Computed values

atomic H adsorbed on Ru(0001), with a quarter layer of O in hcp hollows (2×2), at an adsorbate coverage of 0.99 per square nanometre
functional: RPBE
shortest bond from adsorbate H to surface Ru: 1.88 Å